DFT results

wurtzite GaN [P63mc], Fe on Ga's site next to Mg on Ga's site, charge 0, Cs symmetry, local vibrational mode: the 3rd highest of 3, in a phonon gap; DFT-r2SCAN; mode kinetic energy fraction on the defect Mg: 0.35; kinetic energy distribution (KED) fraction for one gallium atom in the vicinity of the defect: 0.09; normalized kinetic energy distribution (KED) weight in the mode for a neighboring N atom 2.04 Å away from the defect's Mg: 0.03; vibration angle of the defect's Mg atom with respect to the c-axis: 27 °
w-AlN, Y_Al-B_Al pair, charge 0, Cs symmetry, local vibrational mode: the 3rd highest of 3, mostly of atoms other than the defect's B, in a phonon gap; DFT-r2SCAN; proportion of the vibrational mode's kinetic energy carried by an N neighbour 1.55 Å away from the B of the defect (greater share of 2 such neighbours): 0.27; KE(N)/KE(mode) for N at 1.55 Å from defect B (lower ratio of 2 such atoms): 0.26; kinetic energy distribution (KED) fraction for one aluminum atom in the vicinity of the defect: 0.07; normalized kinetic energy distribution (KED) weight in the mode for a neighboring N atom 1.47 Å away from the defect's B: 0.02
hexagonal La2O3 [P-3m1], C_La, charge +1, at a 4-fold site of O, 4-fold site of O and a 4-fold site of O, C1 symmetry, local vibrational mode: the 6th highest of 6, mostly of atoms other than the defect's C; DFT-r2SCAN (remark: the structure may be metastable in r2SCAN); normalized kinetic energy distribution (KED) weight in the mode for a neighboring O atom 1.31 Å away from the defect's C: 0.38; proportion of the vibrational mode's kinetic energy carried by an O neighbour 1.30 Å away from the C of the defect (greater share of 2 such neighbours): 0.30; KE(O)/KE(mode) for O at 1.30 Å from defect C (lower ratio of 2 such atoms): 0.25; mode kinetic energy fraction on the defect C: 0.07
alpha-Al2O3 [R-3c], C on Al's site next to Cl on O's site, charge +1, C1 symmetry, local vibrational mode: the 3rd highest of 3; DFT-r2SCAN (remark: may lie within the host's longitudinal optical band); mode kinetic energy fraction on the defect C: 0.32; normalized kinetic energy distribution (KED) weight in the mode for a neighboring O atom 1.42 Å away from the defect's C: 0.20; normalized kinetic energy distribution (KED) weight in the mode for a neighboring O atom 1.41 Å away from the defect's C: 0.17; normalized kinetic energy distribution (KED) weight in the mode for a neighboring O atom 1.36 Å away from the defect's C: 0.15; vibration angle of the defect's C atom with respect to the c-axis: 83 °
C [Fd-3m], interstitial N, charge 0, C2v symmetry, local vibrational mode: the highest of 2, mainly a stretch of C-N; DFT-r2SCAN; kinetic energy distribution (KED) fraction for one carbon atom 1.27 Å from the defect's nitrogen: 0.52; mode kinetic energy fraction on the defect N: 0.47; vibration angle of the defect's N atom from a ⟨100⟩ direction: 1 °
4H-SiC, Vac_C-Mg_Si pair, 4H polytype, charge 0, Cs symmetry, local vibrational mode: the 2nd highest of 3, mostly of atoms other than the defect's Mg, in a phonon gap; DFT-r2SCAN; greater of the fractional contributions to the mode kinetic energy from the 2 C neighbours 2.08 Å away from the Mg of the defect: 0.14; fraction of the mode's kinetic energy on a C atom 2.08 Å from the defect's Mg atom (smaller fraction of 2 such atoms): 0.13; normalised kinetic energy distribution (KED) weight of the C atom contributing more to the mode out of 2 nearby: 0.10; modal KE fraction (nearby C, lower value of 2): 0.09; kinetic energy distribution (KED) fraction for one carbon atom 2.10 Å from the defect's magnesium: 0.07; mode kinetic energy fraction on the defect Mg: 0.04
3C-GaP, O_P-Mg_Ga pair, charge -2, Cs symmetry, local vibrational mode: the 3rd highest of 4, mostly of atoms other than the defect's O and Mg, in a phonon gap; DFT-r2SCAN (remark: less sure, as it changed much with one k-point); kinetic energy distribution (KED) fraction for one phosphorus atom 2.63 Å from the defect's magnesium: 0.31; fraction of the mode's kinetic energy on a nearby P atom (largest contribution among 3 such atoms): 0.12; mode kinetic energy fraction on the defect Mg: 0.08; mode kinetic energy fraction on the 2nd-largest contributor of 3 nearby P atoms: 0.07; squared amplitude of the normalized mass-weighted eigenvector on a nearby P atom (3rd largest value among 3 such atoms): 0.07
zinc-blende GaAs, Cu_Ga-B_Ga pair, charge -1, Cs symmetry, local vibrational mode: the 3rd highest of 3; DFT-r2SCAN; mode kinetic energy fraction on the defect B: 0.94; proportion of the vibrational mode's kinetic energy carried by an As neighbour 2.19 Å away from the B of the defect (greater share of 2 such neighbours): 0.02; KE(As)/KE(mode) for As at 2.19 Å from defect B (lower ratio of 2 such atoms): 0.02; vibration angle of the defect's B atom from a ⟨110⟩ direction: 2 °
wurtzite BeO [P6_3mc], B_Be, charge -3, C1 symmetry, local vibrational mode: the only one, mainly a stretch of O-B; DFT-r2SCAN; mode kinetic energy fraction on the defect B: 0.57; normalized kinetic energy distribution (KED) weight in the mode for a neighboring O atom 1.37 Å away from the defect's B: 0.34; kinetic energy distribution (KED) fraction for one beryllium atom 1.76 Å from the defect's boron: 0.03; vibration angle of the defect's B atom with respect to the c-axis: 72 °